* Al4 Mg1 O8 Zn1 in F-43m, No. 216, (001) biaxial strain, ε = +3.6%: HSEsol computed smallest direct gap 5.867 eV